First-principles data

Calculations on MoAlCu4 [C2] with r2SCAN meta-GGA yield a DOS near E_F (about ±0.4 eV) of 0.569 states/eV per atom, a spin polarisation of the electronic states near the Fermi level of -9.36 % and a max. atomic spin moment m_s of 0.634 μB.